MoSSe in P-6m2, at 2 GPa
functional: PBE+D3(BJ)
wavenumber of the lowest-lying optical phonon at the Brillouin zone centre (negative if imaginary): 40.76 cm^-1

tetragonal WSi2 in I4/mmm
functional: optB88-vdW
wavenumber of the lowest-lying optical phonon at the Brillouin zone centre (negative if imaginary): 244.1 cm^-1

rocksalt ScN, biaxial ε∥ = +4.5%, (001) plane
functional: DFT (PBE)
wavenumber of the lowest-lying optical phonon at the Brillouin zone centre (negative if imaginary): 120.6 cm^-1

hexagonal WS₂
functional: optB88-vdW
wavenumber of the lowest-lying optical phonon at the Brillouin zone centre (negative if imaginary): 29.34 cm^-1

Pt4SiGe3 in Pm
functional: PET-OMat-S (machine-learned potential)
wavenumber of the lowest-lying optical phonon at the Brillouin zone centre (negative if imaginary): 13.80 cm^-1

Cd₂SeTe in #160
functional: Stillinger-Weber (force field)
wavenumber of the lowest-lying optical phonon at the Brillouin zone centre (negative if imaginary): 62.64 cm^-1

ZrO₂ in #137, (001)-plane biaxial strain: -3.6%, cell clamped out of plane
functional: CHGNet 0.3.0 (machine-learned potential)
wavenumber of the lowest-lying optical phonon at the Brillouin zone centre (negative if imaginary): 102.1 cm^-1

YSc2N3 in P-3m1, +2% uniaxial strain along [0001]
functional: DFT (r2SCAN)
wavenumber of the lowest-lying optical phonon at the Brillouin zone centre (negative if imaginary): 140.8 cm^-1

SnSiSSe₃, free-standing 2D crystal
functional: PET-OMat-S+D3(BJ) (machine-learned potential)
wavenumber of the lowest-lying optical phonon at the Brillouin zone centre (negative if imaginary): 85.49 cm^-1

CrFeGe in P-62m
functional: PET-OMat-S (machine-learned potential)
remark: doubtful: it relaxed to a cell whose proportions differ from the given one's by over 8%
wavenumber of the lowest-lying optical phonon at the Brillouin zone centre (negative if imaginary): 107.0 cm^-1

GeSi₃ in #160, biaxial ε∥ = -1%, (0001) plane
functional: DFT (PBE)
wavenumber of the lowest-lying optical phonon at the Brillouin zone centre (negative if imaginary): 94.24 cm^-1

ScInN₂ in #166, (0001)-plane biaxial strain: +2.4%, cell clamped out of plane
functional: PET-OMAD-S (machine-learned potential)
wavenumber of the lowest-lying optical phonon at the Brillouin zone centre (negative if imaginary): 132.5 cm^-1

HfSiC₂ in #8
functional: PET-MAD-S 1.6 (machine-learned potential)
wavenumber of the lowest-lying optical phonon at the Brillouin zone centre (negative if imaginary): 32.98 cm^-1

GeSi₅C₆ in #156, biaxial ε∥ = -4.5%, (0001) plane
functional: GFN1-xTB (tight binding)
wavenumber of the lowest-lying optical phonon at the Brillouin zone centre (negative if imaginary): 103.6 cm^-1

Cu₄AgCl₅ in #71
functional: PET-OMat-S (machine-learned potential)
wavenumber of the lowest-lying optical phonon at the Brillouin zone centre (negative if imaginary): -134.1 cm^-1

ZrTi6N7 in C2/m
functional: PET-OMAD-S (machine-learned potential)
wavenumber of the lowest-lying optical phonon at the Brillouin zone centre (negative if imaginary): 176.4 cm^-1

Cu7Al2Ga2 in P-6m2
functional: MACE-MPA-0 (machine-learned potential)
wavenumber of the lowest-lying optical phonon at the Brillouin zone centre (negative if imaginary): -47.39 cm^-1

Ga₂TeSe in #160
functional: PET-OMat-S+D3(BJ) (machine-learned potential)
wavenumber of the lowest-lying optical phonon at the Brillouin zone centre (negative if imaginary): 46.16 cm^-1

HfNbC₂ in #123
functional: DFT (r2SCAN)
wavenumber of the lowest-lying optical phonon at the Brillouin zone centre (negative if imaginary): 187.2 cm^-1

inverse Heusler Mn₂CoAl in #216
functional: DFT (PBEsol)
remark: doubtful
wavenumber of the lowest-lying optical phonon at the Brillouin zone centre (negative if imaginary): 258.3 cm^-1

scheelite-type HfSiO₄
functional: SevenNet-0+D3(BJ) (machine-learned potential)
wavenumber of the lowest-lying optical phonon at the Brillouin zone centre (negative if imaginary): 137.2 cm^-1

Zr₂CN in #164
functional: DFT (PBE)
wavenumber of the lowest-lying optical phonon at the Brillouin zone centre (negative if imaginary): 177.8 cm^-1

Pb₃HgSe₄ in #166
functional: GFN1-xTB (tight binding)
wavenumber of the lowest-lying optical phonon at the Brillouin zone centre (negative if imaginary): 48.37 cm^-1

Mg₂Co₃O₅ in #44
functional: MACE-MPA-0 (machine-learned potential)
wavenumber of the lowest-lying optical phonon at the Brillouin zone centre (negative if imaginary): 92.61 cm^-1